DFT results

Within HSE, Ba4Mn3O10 in Cmce is found to have a calculated minimum direct band gap of 3.70 eV.
Within LDA, Th5Pd2 in C2/c is found to have a heat of formation of -0.4 eV atom⁻¹.
Within r²SCAN, a neutral vacant O site (Vac_O) in Pb2Cu(BO3)2 in P21/c (oxygen chemical potential at its upper limit) is found to have a formation energy of 3.5 eV.
The (010) surface of K2SnBi in Pbcm was studied in r2SCAN+rVV10, where its surface energy γ equals 0.4 J m-2.
Within r²SCAN, ErAuAl4Si2 in R-3m is found to have a density of 5.73 g/cc, a decomposition energy (negative if stable) of -5 meV/atom and a total density of states (TDOS) at E_F of 0.19 per eV per atom.
Mg2HgCd2Se5 in I-4m2 was studied in DD-r2SCANH with spin-orbit coupling, where its E_g^dir − E_g (DD-r2SCANH) equals 0.00 eV.
Within r²SCAN, La3Ni2Cu3 in Cmcm is found to have a volume of 21 Å3/atom.
Within r²SCAN, NbMn in Pm-3m is found to have a net magnetic moment μ of 0.0 μB per atom.
Within GGA-PBEsol, Zr4N3 in C2/m is found to have a density of 7.13 g/cc, a decomposition energy (negative if stable) of -3 meV/atom and a total density of states (TDOS) at E_F of 0.36 per eV per atom.
ordered Hf0.75Zr0.25O2 in P-1 (element: Hf) was studied in r2SCAN, with a core hole, where its average Hf 4f7/2 binding energy (core-hole method) equals 14.28 eV and its span of 4f7/2 XPS binding energies over all hafnium sites equals 0.01 eV.
Within DD-r2SCANH with spin-orbit coupling, AgCuAl2O4 in P-6m2 is found to have an E_g^dir − E_g (DD-r2SCANH) of 1.10 eV.
An interstitial N atom (N_i) in AgCuHgGeTe4 in I-4 was studied in the study of a defect (r2SCAN, against HSE06's band edges), where its formation energy of the defect with the Fermi level at mid-gap, under growth conditions that favour it equals 3.58 eV and its interstitial E_f at E_F = E_g/2 (elemental chemical potential) equals 2.55 eV.